Simulation summary

1. rhombohedral La2Te2S (R-3m), (0001) plane strained biaxially by +3%, remaining dimensions unchanged: r2SCAN+D3(BJ) direction-averaged hole mass mh (harmonic mean) 1.483 mₑ, elastic strain energy 13.69 meV atom⁻¹, direction-averaged in-plane stress σip (positive for tension) 1.956 GPa
2. triclinic C4H10Se (P1), in the C4H10S lattice: LDA direction-averaged hole mass mh (harmonic mean) 2.880 mₑ
3. MgCd4S4Te (I-4m2): MS2 direction-averaged hole mass mh (harmonic mean) 0.578 mₑ
4. orthorhombic CI3F (Pnma), at 6 GPa: HSE06+D3(BJ) (remark: doubtful) direction-averaged hole mass mh (harmonic mean) 0.729 mₑ
5. rhombohedral TiSn3S6Se2 (R-3m): r2SCAN+rVV10 direction-averaged hole mass mh (harmonic mean) 0.776 mₑ
6. rhombohedral CH6BF4N3 (R3m): GAM (remark: doubtful) direction-averaged hole mass mh (harmonic mean) 4.051 mₑ
7. tetragonal Cs2SI2Br4 (I4/mmm): HSE06 (remark: doubtful) direction-averaged hole mass mh (harmonic mean) 1.511 mₑ
8. CsKTeF6 (P312): PBEsol+D3(BJ) (remark: doubtful) direction-averaged hole mass mh (harmonic mean) 3.864 mₑ
9. tetragonal IrSi4O10 (P4/ncc): BEEF-vdW direction-averaged hole mass mh (harmonic mean) 3.356 mₑ, maximum site-projected spin moment 1.819 μ_B
10. orthorhombic K2PdSe2 (Cmc2_1), in the K2PdS2 lattice: revTPSS (remark: doubtful) direction-averaged hole mass mh (harmonic mean) 2.647 mₑ
11. C18H8N4O2 (C2/m), at 6 GPa: HSE06+D3 (remark: doubtful) direction-averaged hole mass mh (harmonic mean) 1.060 mₑ
12. GdVO4 (P2/c), on the lattice of GdTaO4: PBEsol (remark: doubtful) direction-averaged hole mass mh (harmonic mean) 1.624 mₑ